First-principles data

Calculations on the (N_{Si}–Au_{Si}) defect complex in Si (charge +1, spin 1/2, about C1 symmetry, nucleus: Si with 3 Si at 2.32 to 2.37 Å and 1 Au at 2.42 Å, 4.07 Å from the atom with the most spin) with DD-PBE0 on HSE06 geometries (remark: the isotropic part lacks core polarization) yield an isotropic ²⁹Si hyperfine coupling a of -45.5 MHz and an axial ²⁹Si hyperfine coupling b (A∥ = a + 2b) of -19.3 MHz.
Calculations on one Xe atom in SiO2 (amorphous, low density) with PBE0-D3(BJ) on r²SCAN+rVV10 geometries (remark: not checked against measurements; the glass is a bond-switching model) yield a solution energy at the lowest site (from the free gas, negative if bound, median over 5 cells) of -0.40 eV.
With r²SCAN+rVV10, we obtain for iPrOH adsorbed on bare AlN(10-10) (coverage 1.08 × 10¹⁴ cm⁻², molecular state) (remark: at best metastable, as a reacted form is lower in r2SCAN+rVV10) a net Bader charge on the adsorbate of -0.06 e and a vacuum level shift on adsorption of -1.21 eV.
Calculations on the reaction H(g) + NH2* → NH* + H2(g) (abstraction by a radical) at a surface Si atom on otherwise H-terminated 4H-SiC(11-20) (neighbouring C capped by H, 1.07 nm² simulation cell) with HSE06-D3(BJ)//r²SCAN+rVV10 (remark: not checked against measurements) yield an adsorption energy before reaction (negative if bound) of -0.01 eV, a reaction energy (from the separated reactants to the separated products) of 0.32 eV, a reaction energy (from the separated reactants to the adsorbed products, before desorption) of 0.24 eV and a desorption energy of the gaseous product of 0.08 eV.
Calculations on a C atom (in C4F5; bonded to 2 F and C) of reacted hexafluorobutadiene (split into C4F5 (on Ni and Si) and F (on Si)) on clean (010) face of orthorhombic NiSi (Pnma, shortest axis b) (surface concentration Γ = 0.89 nm⁻²) with PBEsol ΔSCF on r²SCAN+rVV10 geometries (remark: its lab check passed, but had no case like this; the thin slab distorts; the surface is metastable, as it has a lower form; other products may be lower) yield a core-level C 1s binding energy (from the Fermi level, calibrated to one measured line) of 287.37 eV.
With PBE0-D3(BJ)//ωB97X-D3(BJ), we obtain for the gas-phase dissociative ionization e⁻ + HfEtCl2 → HfCl2 + C2H5⁺ + 2 e⁻ (remark: not checked against measurements) a thermochemical threshold energy at 0 K of 11.10 eV.
Calculations on a surface Ti atom (bonded to 5 N, and to N of the adsorbate; 0.1 Å below the adsorbate-free surface's top heavy atom) beside intact adsorbed BuNH2 on bare TiN(100) (coverage 0.86 per nm²) with PBEsol ΔSCF on r²SCAN+rVV10 geometries (remark: its lab check passed, but had no case like this; its calibration, in a metal, may not carry over) yield a core-level Ti 2p3/2 binding energy (from the Fermi level, calibrated to one measured line) of 454.87 eV.
Calculations on the isolated neutral I–Bi diatomic system (lowest electronic state found, relative to the separated-atom limit) with scalar-relativistic Hartree-Fock (remark: not checked against measurements; lacks spin-orbit coupling, which matters here) yield an interaction energy (1.2 Å apart) of 173.5 eV, an interaction energy (1.3 Å apart) of 117.4 eV, an interaction energy (1.4 Å apart) of 80.64 eV, an interaction energy (1.5 Å apart) of 55.91 eV, an interaction energy (1.6 Å apart) of 38.83 eV and an interaction energy (1.8 Å apart) of 18.29 eV.
With r²SCAN+rVV10, we obtain for a surface Pt atom (bonded to 9 Pt, and to O of the adsorbate; 0.1 Å above the adsorbate-free surface's top heavy atom; one of 5 alike) beside the adsorbed product of the step RuO4 → RuO3* + O* on bare (111)-oriented platinum surface (surface concentration Γ = 0.94 nm⁻²) (remark: the program warned about the relaxation's electronic state; the product may have lower forms) a shortest bond length Pt-Pt of 2.69 Å, a longest bond length Pt-Pt of 2.96 Å and a bond length Pt-O (to the adsorbate) of 2.02 Å.
With transition-state theory on r²SCAN+rVV10 (no better than guessing on published processes), we obtain for the initial uptake of tetrakis(dimethylamido)hafnium after the inhibitor bis(dimethylamino)dimethylsilane (100 Pa; a full layer wherever it stays) on clean (111) surface of platinum in comparison with amorphous HfO2 bearing 6.7 OH per square nanometer (P_prec = 10 Pa) (remark: this method missed its lab check on sticking probabilities; first steps on ideal surfaces, not a film's selectivity; one patch of a glass that a learned potential made; the limits are for a further step that takes 1 s or no time; this approach missed its lab check on selectivity; uptake on HfO2 is rough; uptake on Pt(111) may be too high) a lower limit of log10 of the uptake rate on Pt(111) over that on HfO2 (150 °C) of 10.1, a lower limit of log10 of the uptake rate on Pt(111) over that on HfO2 (250 °C) of 10.0, a lower limit of log10 of the uptake rate on Pt(111) over that on HfO2 (350 °C) of 8.8, a upper limit of log10 of the uptake rate on Pt(111) over that on HfO2 (150 °C) of 15.3, a upper limit of log10 of the uptake rate on Pt(111) over that on HfO2 (250 °C) of 14.2 and a upper limit of log10 of the uptake rate on Pt(111) over that on HfO2 (350 °C) of 12.4.
With hybrid DFT (HSE06), we obtain for V_OH defect (one H inside an O vacancy) in amorphous In2O3 (mean over 11 sampled sites with 4 In nearby) (remark: a learned potential made the glass; not checked against measurements) a reaction energy per H of filling the vacancy from H2 gas (negative if favourable) (charge +2 when empty and +1 when filled, Fermi level at the conduction band minimum) of 0.18 eV.
Calculations on the reaction AsH3(g) → AsH2* + H* (dissociative adsorption) at the two atoms of one dimer (bare Ge and bare Ge) on 2×1-reconstructed Si(001), otherwise H-terminated (2.36 nm² surface cell) with transition-state theory on rev-vdW-DF2//r²SCAN+rVV10 (remark: r2SCAN+rVV10 missed its lab check on barriers) yield a log10 of the rate of crossing the barrier in s⁻¹ (from the gas at 1 Torr, per free site, 400 °C) of 2.1, a log10 of the rate of crossing the barrier in s⁻¹ (from the gas at 1 Torr, per free site, 600 °C) of 2.2, a log10 of the rate of crossing the barrier in s⁻¹ (from the gas at 1 Torr, per free site, 800 °C) of 2.4, a log10 of the rate of crossing the barrier in s⁻¹ (from the gas at 1 Torr, per free site, 1000 °C) of 2.5, a log10 of the rate constant of crossing the barrier in s⁻¹ (from the adsorbed state, 400 °C) of 8.0 and a log10 of the rate constant of crossing the barrier in s⁻¹ (from the adsorbed state, 600 °C) of 9.0.
With optB88-vdW//rev-vdW-DF2, we obtain for the reaction CH2CCH* → CHCCH* + H* on W(110) (remark: the same calculation in rev-vdW-DF2 missed its lab check) an activation barrier from the adsorbed reactant of 1.05 eV.
With DFT (r2SCAN), we obtain for an O atom (bonded to 4 In; 3.25 Å from the defect) at interstitial H (charge -1; as a hydroxyl; nearest metals In at 2.4 Å, In at 2.6 Å, In at 2.7 Å, In at 2.8 Å and Ga at 3.1 Å) in a-InGaO (In:Ga = 2:1) (remark: not checked against measurements; a learned potential made the glass; metals trap two of the electrons, and in HSE06 such forms are almost never as stable as charge +1; without the cell's charged background, about 0.2 eV higher per unit of positive charge; with the core hole its sign may differ) an initial-state O 1s binding-energy shift (relative to its element's mean in the defect-free film) of 0.09 eV and an initial-state O 1s binding-energy shift (relative to the same atom without the defect) of 0.30 eV.
With ωB97M-V//ωB97X-D3(BJ), we obtain for the gas-phase ion-pair formation e⁻ + InMe2(CH2Ph) → InMe2⁺ + CH2Ph⁻ + e⁻ (remark: not checked against measurements) a thermochemical threshold energy at 0 K of 7.22 eV.
Calculations on Al6Re [Cmcm] (Fuchs–Sondheimer p = 0, no grain-boundary scattering, averaged over orientations) with r²SCAN+SOC + a Boltzmann size-effect model (remark: not checked against measurements; its bulk resistivity comes from a calculation that missed its lab check) yield a square-wire resistivity at 295 K (5 nm wide) of 124 μΩ cm, a square-wire resistivity at 295 K (10 nm wide) of 89.5 μΩ cm, a square-wire resistivity at 295 K (20 nm wide) of 72.4 μΩ cm and a square-wire resistivity at 295 K (50 nm wide) of 62.7 μΩ cm.
Calculations on the reaction Sr-O + H2O → Sr-OH + H-O of one molecule with one Sr-O bond in amorphous SrTiO3 (at one 2.59 Å bond picked as typical, with the attacked Sr bonded to 7 O, and the leaving O to 1 Ti and 3 Sr at angles of 89°, 97° and 110° to the bond) with PBE0-D3(BJ) on r²SCAN+rVV10 geometries (remark: barely checked against measurements; a learned potential made the glass; other bonds change too; probably about 0.2 eV too low, to judge by coupled cluster on molecules; the search is unsure in glasses with a metal; the attacked bond doesn't fully break) yield a transition-state energy (relative to the free gas and the empty glass) of 0.18 eV and an activation barrier (from the molecule's lowest state beside the bond) of 0.37 eV.
With DFT (r2SCAN), we obtain for CoSi2 [Fm-3m] (fluorite-type structure, under a constant hydrostatic pressure of 8 GPa, in tension along [100], other stresses relaxed, stress and strain counted from the hydrostatic state) (remark: run without spin, though a magnetic state lies lower at the highest stress; past the first instability in r2SCAN) a transverse strain (along [010], at 45% tensile strain) of -9.8 %, a transverse strain (along [010], at 47.5% tensile strain) of -10.0 %, a transverse strain (along [010], at 50% tensile strain) of -10.2 %, a transverse strain (along [010], at 52.5% tensile strain) of -10.4 %, a transverse strain (along [010], at 55% tensile strain) of -10.6 % and a transverse strain (along [010], at 57.5% tensile strain) of -10.8 %.
With ωB97X-D3(BJ), we obtain for gaseous Y(OMe)3 (name: trimethoxoyttrium) a zero-point energy of 3.351 eV.
Calculations on hexagonal YPdAl [P-62m] (r2SCAN structure) with r²SCAN + Boltzmann transport with a constant mean free path (remark: not checked against measurements) yield a transverse orbital magnetoresistance Δρ/ρ (averaged over three axes, with field times mean free path at 100 T nm) of 2.7 %, a transverse orbital magnetoresistance Δρ/ρ (averaged over three axes, with field times mean free path at 1000 T nm) of 61 %, a longitudinal orbital magnetoresistance Δρ/ρ (averaged over three axes, with field times mean free path at 100 T nm) of 1.4 % and a longitudinal orbital magnetoresistance Δρ/ρ (averaged over three axes, with field times mean free path at 1000 T nm) of 27 %.
With ωB97X-D3(BJ), we obtain for the transition state of the gas-phase reaction Mo(MeCp)(CO)2(NO) + Si(OH)(NH2)3 → Mo(OSi(NH2)3)(CO)2(NO) + MeCpH (singlet path; second reactant: a molecular model of a silanol on nitride; surface modeled: silicon nitride; MeCpH: 1-methylcyclopentadiene) (remark: another of the model's groups binds in the highest saddle, which may lie too low) a Mo-C distance (breaking bond) of 2.66 Å, a Mo-C Mayer bond order (breaking bond) of 0.67, a H-O distance (breaking bond) of 1.23 Å, a H-O Mayer bond order (breaking bond) of 0.40, a Mo-O distance (forming bond) of 2.19 Å and a Mo-O Mayer bond order (forming bond) of 0.41.
With r²SCAN-D4//PBE0-D3(BJ), we obtain for the gas-phase reaction MnI3 → MnI2 + I a bond dissociation enthalpy at 298 K of 103.7 kJ/mol.
With HSE06-D3(BJ)//r²SCAN+rVV10, we obtain for the reaction Hf(CH3)4* → Hf vacancy + Hf(CH3)4(g) at a top Hf atom (originally bonded to 6 F) on HfOF2 (amorphous) (1.39 nm² surface cell) (remark: not checked against measurements; one site of one small amorphous model) a desorption energy of the etch product of 2.27 eV.
With transition-state theory on optB88-vdW//r²SCAN+rVV10, we obtain for the reaction Hf(NEtMe)4 → Hf(NEtMe)3* + NEtMe* (Hf(NEtMe)4 = tetrakis(ethylmethylamido)hafnium) at a full inhibitor layer of acetylacetone (enol) (bound by Hacac → C5H7O2* + ½ H2; 2.7 per nm²), less one molecule per cell, on Cu (111), bare (surface cell area 1.48 nm², p = 10 Pa) (remark: not checked against measurements; an unconfirmed saddle; the inhibitors move aside, over an unknown barrier; the product can fall back, so it assumes a further step that takes 1 s; with estimated vibrations) a log10 of the net rate per site in s⁻¹, ignoring competing reactions (150 °C) of -20.4, a log10 of the net rate per site in s⁻¹, ignoring competing reactions (250 °C) of -19.6 and a log10 of the net rate per site in s⁻¹, ignoring competing reactions (350 °C) of -19.1.
With HSE06 on r²SCAN geometries, we obtain for a Zn atom (bonded to 4 O; 3.29 Å from the defect) at interstitial H (charge -1; as a hydroxyl; nearest metals Zn at 2.2 Å, In at 2.4 Å, In at 2.6 Å, In at 2.7 Å and Ga at 3.0 Å) in amorphous In-Ga-Zn oxide (In:Ga:Zn = 3:1:2) (remark: such values missed their lab check; a learned potential made the glass; metals trap two of the electrons, and in HSE06 such forms are almost never as stable as charge +1) a quadrupole coupling C_Q of ⁶⁷Zn of 38.4 MHz.
With optB88-vdW//r²SCAN+rVV10, we obtain for the reaction Ti(NMe2)4 → C8H23N4Ti* + H* (by C-H scission; Ti(NMe2)4 = tetrakis(dimethylamido)titanium) at a full inhibitor layer of (dimethylamino)trimethylsilane (bound by SiMe3(NMe2) → SiC5H14N* + ½ H2; 1.9 per nm²), less one molecule per cell, on Ru (0001), bare (1.57 nm² supercell) (remark: not checked against measurements; an unconfirmed saddle; the inhibitors move aside, over an unknown barrier) a transition-state energy (relative to the separated reactants) of -1.77 eV and a shift of the transition-state energy by the inhibitor (inhibited less uninhibited surface, each at its best site) of 0.76 eV.
With transition-state theory with Eckart tunneling on ωB97M-V//ωB97X-D3(BJ), we obtain for the gas-phase protolysis Ir(MeCp)(chd) + HCOOH → Ir(HCOO)(chd) + MeCpH (MeCpH: 1-methylcyclopentadiene, chd: 1,3-cyclohexadiene) (remark: this method missed its lab check on rates) a log10 of the reaction probability per collision (100 °C, high-pressure limit) of -25.2, a log10 of the reaction probability per collision (200 °C, high-pressure limit) of -21.2, a log10 of the reaction probability per collision (300 °C, high-pressure limit) of -18.5 and a log10 of the reaction probability per collision (400 °C, high-pressure limit) of -16.6.
Calculations on an O atom (bonded to 1 In, 1 Ga and 1 Zn; 1.82 Å from the defect) at an O vacancy holding two H (charge +2; as one H on metal and a hydroxyl; the missing O was bonded to 1 In, 1 Ga and 2 Zn; nearest metals Zn at 1.8 Å, Zn at 2.0 Å, Ga at 2.2 Å, In at 2.9 Å and Zn at 3.3 Å) in a-In–Ga–Zn–O with cation ratio In:Ga:Zn = 2:1:2 with DFT (r2SCAN) (remark: such values missed their lab check; a learned potential made the glass) yield a quadrupole coupling C_Q of ¹⁷O of 3.68 MHz and a field-gradient asymmetry η of 0.41.
With DFT (r2SCAN), we obtain for GaN [P63mc] (wurtzite structure, in compression along [2-1-10], other stresses relaxed) (remark: not checked against measurements; in r2SCAN an instability sets in before the peak; the crystal gives way abruptly) an ideal compressive strength (first peak of the true stress) of 161.5 GPa and an engineering compressive strain at the peak stress of 27.4 %.
Calculations on electron-impact dissociative attachment of SeH(SiH3) gas forming Se(SiH3) and H⁻ with PBE0-D3(BJ)//ωB97X-D3(BJ) (remark: not checked against measurements) yield a thermochemical threshold energy at 0 K of 2.60 eV.
Calculations on Si-N bond breaking by acid hydrolysis (H3O⁺ in water, Si3N4 cluster model Si(OH)3-NH2) (microsolvated by 2 extra waters, 1 mol/L etchant, associative route) with PBE0-D3(BJ)/SMD//B3LYP-D4 (remark: this method missed its lab check; the change with temperature is unreliable; ωB97M-V's Si-N barriers are far below those from measured etch rates) yield a log10 of the Eyring rate per bond in s⁻¹ (80 °C, 1 mol/L of etchant) of 8.4 and a log10 of the Eyring rate per bond in s⁻¹ (160 °C, 1 mol/L of etchant) of 9.4.
Calculations on the gas-phase reaction In(NEt2)3 + H2O → In(NEt2)2(OH) + HNEt2 with r²SCAN-D4//PBE0-D3(BJ) (remark: not checked against measurements) yield a reaction enthalpy at 298 K of -30.4 kJ/mol.